Calculations on the (C_Si–Al_Si) defect complex in beta-silicon nitride (P6₃/m, hexagonal) (charge 0, spin 1/2, about C1 symmetry, nucleus: N with 2 Si at 1.72 Å, with the most spin) with HSE06 yield a ¹⁴N Fermi contact hyperfine constant of 25.0 MHz, a dipolar hyperfine coupling T of ¹⁴N (A∥ = A_iso + 2T) of 36.2 MHz, a quadrupolar coupling constant CQ for nitrogen-14 of 4.90 MHz, a quadrupolar asymmetry parameter ηQ of 0.67, a net unpaired spin inside the atomic Voronoi polyhedron of 0.751 electrons and a s contribution to the site's PAW-sphere spin magnetisation of 0.018 electrons.